Calculations on Y3Mg3Au2Ga (P-62m) with r2SCAN meta-GGA yield a Fermi-level density of states g(EF) in the presence of SOC of 0.67 per eV per atom.
Calculations on Y6CTe3Se2 (C2/m, no. 12) with r2SCAN+rVV10 yield a Fermi-level density of states g(EF) in the presence of SOC of 0.40 per eV per atom.
Calculations on CaAuGa (Pnma, no. 62) with r2SCAN meta-GGA yield a Fermi-level density of states g(EF) in the presence of SOC of 0.42 per eV per atom.
With r2SCAN+rVV10, we obtain for BaPt2SnBi (P21/m, no. 11) a Fermi-level density of states g(EF) in the presence of SOC of 0.46 per eV per atom.
Calculations on Ba6PdPt2 (P-31m, no. 162) with r2SCAN+rVV10 yield a Fermi-level density of states g(EF) in the presence of SOC of 0.47 per eV per atom.
Calculations on NbRhAuZn (P4mm, no. 99) with r2SCAN meta-GGA yield a Fermi-level density of states g(EF) in the presence of SOC of 0.41 per eV per atom.
With r2SCAN meta-GGA, we obtain for NbMn4Pt (F-43m) a Fermi-level density of states g(EF) in the presence of SOC of 0.85 per eV per atom and a spin-orbit-corrected cohesive energy E_coh of 4.20 eV atom⁻¹.
With r2SCAN meta-GGA, we obtain for CaScHf2N4 (Imma, no. 74) a Fermi-level density of states g(EF) in the presence of SOC of 0.15 per eV per atom and a spin-orbit-corrected cohesive energy E_coh of 6.60 eV atom⁻¹.
With r2SCAN meta-GGA, we obtain for ZrMnRhIr (F-43m) a Fermi-level density of states g(EF) in the presence of SOC of 0.26 per eV per atom and a spin-orbit-corrected cohesive energy E_coh of 5.87 eV atom⁻¹.
With r2SCAN meta-GGA, we obtain for AgAu6Zn2 (C2/m) a Fermi-level density of states g(EF) in the presence of SOC of 0.27 per eV per atom.
Calculations on TaNbGa2 (Pmc21) with r2SCAN meta-GGA yield a Fermi-level density of states g(EF) in the presence of SOC of 0.17 per eV per atom.
With r2SCAN meta-GGA, we obtain for Gd3Cu4Sn4 (Immm, no. 71) a Fermi-level density of states g(EF) in the presence of SOC of 0.21 per eV per atom.